Calculated properties

SrMg2Rh2 [P4/mbm], neutral Sr vacancy, 30-atom cell
functional: LAK
density of states within about 0.4 eV of the Fermi level: 0.658 states/eV per atom

Hf3C2Si [P63/mmc], neutral boron interstitial (B(i)), 36 atoms/cell
functional: HSE06
density of states within about 0.4 eV of the Fermi level: 0.224 states/eV per atom

niobium tungsten aluminum carbide Nb2WAlC2 [P3m1]
functional: HSE12s
density of states within about 0.4 eV of the Fermi level: 0.357 states/eV per atom

platinum gallium silicide Pt4GaSi [P4/mmm]
functional: HISS
density of states within about 0.4 eV of the Fermi level: 0.124 states/eV per atom

MoCoNi2Si5 [I-4m2], Re substituting for Mo, 1 in 5
functional: HSE06
density of states within about 0.4 eV of the Fermi level: 0.277 states/eV per atom

MgZn2-type BaMg2
functional: r2SCAN
density of states within about 0.4 eV of the Fermi level: 0.792 states/eV per atom

Hf4Mn2Fe3Co3 [P-1]
functional: PBEsol
density of states within about 0.4 eV of the Fermi level: 1.195 states/eV per atom
spin polarisation near the Fermi level: -4.87 %
largest spin moment on one atom: 1.641 μB
energy of mixing from Hf2MnCo3 and Hf2MnFe3 in the R-3m structure: 14.63 meV/atom

iron germanide Fe3Ge [Fm-3m], copper at the iron position (Cu(Fe)) (next to 8 Fe), Cu doping level: 8.33%
functional: r2SCAN
density of states within about 0.4 eV of the Fermi level: 0.755 states/eV per atom
spin polarisation near the Fermi level: -50.84 %
net spin moment of the cell: 26.93 μB
largest spin moment on one atom: 2.760 μB

intermetallic Zr8RhPd3 [P4/mmm], cadmium at the palladium position (Cd(Pd)) (site 2 of 2), on 1 of 12 sublattice sites
functional: r2SCAN
density of states within about 0.4 eV of the Fermi level: 0.716 states/eV per atom

Ti2PBi [P63/mmc], neutral hydrogen interstitial (H(i)), 32 atoms/cell
functional: LDA
density of states within about 0.4 eV of the Fermi level: 0.509 states/eV per atom

intermetallic PdZn5 [Amm2]
functional: mBEEF
density of states within about 0.4 eV of the Fermi level: 0.247 states/eV per atom

intermetallic Pt4GaSn [P4/mmm], neutral platinum-on-gallium antisite defect (Pt(Ga)), 24 atoms/cell
functional: PBEsol
density of states within about 0.4 eV of the Fermi level: 0.496 states/eV per atom